First-principles data

Calculations on gaseous Ge(Me-amd)2 (name: bis(N,N'-dimethylacetamidinato)germanium) with binary-encounter-Bethe (BEB) theory on G0W0 levels//ωB97X-D3(BJ) (remark: not checked against measurements) yield a total electron impact ionisation cross-section at 50 eV of 35.4 Å², a total electron impact ionisation cross-section at 70 eV of 37.0 Å², a total electron impact ionisation cross-section at 100 eV of 35.7 Å², a total electron impact ionisation cross-section at 200 eV of 28.0 Å², a total electron impact ionisation cross-section at 500 eV of 16.3 Å² and a total electron impact ionisation cross-section at 1000 eV of 9.82 Å². With rev-vdW-DF2, we obtain for the reaction AlH3(N(CH3)3)* → AlH3* + N(CH3)3* on Al/Ir-terminated IrAl(110) precovered with 6.8 Cl per nm² (1.02 nm² cell) (remark: this method missed its lab check on clean surfaces' barriers; any barrier to entering the layer is left out) a TS energy vs. gas-phase reactant of -2.35 eV. Calculations on the ligand transfer F* + HBr → Br* + HF, which hands Br to a top Ca atom (originally bonded to 7 F) on (111) CaF<sub>2</sub> surface (1.52 nm² cell) with rev-vdW-DF2//r2SCAN+rVV10 (remark: r2SCAN+rVV10 missed its lab check on barriers; a barrierless path may exist; a higher saddle may lie on the way; the saddle covers only a later part of the step; the saddle covers only part of the step) yield a reverse reaction barrier with the products still adsorbed of 0.28 eV. Calculations on gaseous CrMe2 (name: dimethylchromium) with binary-encounter-Bethe (BEB) theory on G0W0 levels//ωB97X-D3(BJ) (remark: not checked against measurements) yield a total electron impact ionisation cross-section at 70 eV of 11.8 Å², a total electron impact ionisation cross-section at 100 eV of 11.5 Å², a total electron impact ionisation cross-section at 200 eV of 9.24 Å², a total electron impact ionisation cross-section at 500 eV of 5.55 Å² and a total electron impact ionisation cross-section at 1000 eV of 3.41 Å².